Calculated properties

At the r2SCAN+U+rVV10 level, Cs2CuBr2Cl2 (Cmce) shows an on-site magnetic moment m_Cu of 0.54 Bohr magnetons, an on-site magnetic moment m_Br of 0.09 Bohr magnetons and an on-site magnetic moment m_Cl of 0.08 Bohr magnetons. At the DFT-r2SCAN level, half-Heusler NbCoSb shows an on-site magnetic moment m_Nb of 0.28 Bohr magnetons and an on-site magnetic moment m_Co of 0.62 Bohr magnetons. According to DFT-r2SCAN, NiPt4 (I4/m) has an on-site magnetic moment m_Ni of 1.05 Bohr magnetons and an on-site magnetic moment m_Pt of 0.39 Bohr magnetons. According to DFT-r2SCAN, Ca3NpPu2N6 (C2/m) has an on-site magnetic moment m_Np of 2.23 Bohr magnetons and an on-site magnetic moment m_Pu of 3.91 Bohr magnetons. At the DFT-r2SCAN level, Co5Ga (C2/m) shows an on-site magnetic moment m_Ga of -0.04 Bohr magnetons. At the r2SCAN+U level, RbBaVF6 (P3m1) shows an on-site magnetic moment m_V of 1.53 Bohr magnetons. At the r2SCAN+rVV10 level, FrCuUSe3 (Cmcm) shows an on-site magnetic moment m_Cu of -0.05 Bohr magnetons and an on-site magnetic moment m_U of 2.01 Bohr magnetons. At the DFT-r2SCAN level, CsRh(HF2)F4 (P-1) shows an on-site magnetic moment m_Rh of 0.55 Bohr magnetons. At the DFT-r2SCAN level, FeRhPdZn (F-43m) shows an on-site magnetic moment m_Fe of 3.42 Bohr magnetons, an on-site magnetic moment m_Rh of 0.59 Bohr magnetons and an on-site magnetic moment m_Pd of 0.24 Bohr magnetons. According to r2SCAN+U, LiBaTiF6 (C2/c) has an on-site magnetic moment m_Ti of 0.72 Bohr magnetons. At the DFT-r2SCAN level, vanadium digermanide (VGe2) (Fddd) shows an on-site magnetic moment m_V of 0.80 Bohr magnetons and an on-site magnetic moment m_Ge of -0.04 Bohr magnetons. According to DFT-r2SCAN, C15b HfNi5 has an on-site magnetic moment m_Hf of -0.09 Bohr magnetons.